DFT results

Ti2TaB6 [P-31m], neutral H interstitial, 27-atom cell by r2SCAN+SOC -> density of states within about 0.4 eV of the Fermi level 0.221 states/eV per atom
VWIr2 [P4/mmm, tetragonal] by HSE06 -> density of states within about 0.4 eV of the Fermi level 0.584 states/eV per atom
BaY2S3 [P-3m1, trigonal], S-site Br (Br_{S}) (next to 3 Ba and 3 Y), 16.7% Br by PBEsol -> density of states within about 0.4 eV of the Fermi level 0.435 states/eV per atom
La9Ru4In5 [I4/mmm, tetragonal], In-site Mg (Mg_{In}) (8-fold site), 1 in 10 by PBEsol -> substitution energy 1.10 eV
Ag2Al [C2/c], (001) surface, 4.6 Å film by HSE06 (remark: doubtful: it includes the strain energy of another functional's geometry) -> surface energy 0.79 J/m2
Sc2CoPt3Si4 [P-4m2, tetragonal], Si-site Ga (Ga_{Si}) (site 3 of 3), 1 in 16 by PET-MAD-S 1.6 (machine-learned potential) -> substitution energy 0.73 eV
TaNb5 [F-43m, cubic] by HSE06 -> longitudinal speed of sound in a polycrystal 5.199 km/s, transverse speed of sound in a polycrystal 2.333 km/s, elastic Debye temperature 296.5 K
RuCoCu2Al6 [P3m1, trigonal], neutral Al monovacancy (V_{Al}) (site 4 of 6), 40-atom cell, from the pure elements by PET-OMat-S (machine-learned potential) -> formation energy 2.67 eV
Ba3Mg6Pt3AgAu2 [Fmm2, orthorhombic] by r2SCAN -> formation energy -0.67 eV/atom
TaNb8 [I4/mmm], (100) surface, 9.8 Å film by LDA (remark: doubtful: it includes the strain energy of another functional's geometry) -> surface energy 2.75 J/m2
body-centered cubic elemental tantalum(001) slab, 11.5 Å film by SCAN+rVV10 (remark: doubtful: it includes the strain energy of another functional's geometry) -> surface energy 2.92 J/m2 [expt.: Ta (Im-3m): mean surface energy 2.5 J/m² (at the melting point)]
La2MnReIn10 [I4/mmm, tetragonal] by LDA -> magnetic moment 0.20 μB/atom